Ni2AgSn [Ama2], (100) face, 6.6 Å thick film
functional: PBEsol
DOS within ~0.2 eV of EF: 0.717 states/eV per atom

HfSnS2Te2 [Cm], neutral Sn-site vacancy (V_Sn) (next to 4 S and 2 Te), pure-element reservoirs, 36-atom supercell
functional: r2SCAN
remark: doubtful: a reported test of magnetic order or of stability may not show what is said of it
energy of formation: 1.74 eV